First-principles data

formula & case & method & remark & adsorption energy ΔE$_{ads}$ (exothermic negative) [eV] \\
\hline
MoOF$_{4}$ adsorbed on Mo(110) already carrying 14.3 Zn adatoms per square nanometre & 1.12 nm² cell & r2SCAN+rVV10//rev-vdW-DF2 & the same calculation in rev-vdW-DF2 missed its lab check on clean surfaces & -1.96 \\
Ir(C2H4)2(acac) adsorbed on Ir(211) precovered with 1.6 acac per nm² & 1.82 nm² cell, acac: acetylacetonate & optB88-vdW//rev-vdW-DF2 & the same calculation in rev-vdW-DF2 missed its lab check on clean surfaces; the layer has a lower arrangement that the search missed; the search may have missed a lower arrangement of the layer & -2.60 \\